First-principles data

With revPBE, we obtain for a (111) slab of CaCd₃ in Pm-3m, no. 221 (7.9 Å thick) a work function of 2.83 eV.
With optB88-vdW, we obtain for TiSnSe₄ in Pmn2₁, no. 31 a volume of 25.4 Å³ per atom.
With r2SCAN, we obtain for the (10-10) surface of dhcp K in P63/mmc (4.1 Å film) a density of states within about 0.2 eV of the Fermi level of 0.791 states/eV per atom.
Calculations on In₄GaP₅ in Cm, no. 8 with HSE03 yield a calculated band gap of 0.98 eV. When Ga0.2In0.8P (alloy, F-43m) is measured, the band gap is 1.54 eV (single crystal, 300 K, direct, absorption).
Calculations on Ru₃Rh in Pm-3m, no. 221 with PBE yield a bulk modulus of 298 GPa.
Calculations on Ru substituting for Co in CoCuBC in Amm2 (1 in 8) with PBEsol yield a lattice constant a of 2.709 Å, a lattice constant b of 3.316 Å, a lattice constant c of 7.292 Å, a mean distance from the doped site to its 7 nearest neighbours of 2.261 Å and a change in volume per atom of 1.636 %.
Calculations on a (010) slab of gamma-Y₂Si₂O₇ (16.2 Å thick) with HSE06@PBE yield a calculated band gap of 5.97 eV.
Calculations on a neutral B vacancy (V_B) in GaBP₂ in R3m, no. 160 (28-atom supercell, elemental reference states) with SevenNet-l3i5 (machine-learned potential) yield a formation energy of -0.84 eV.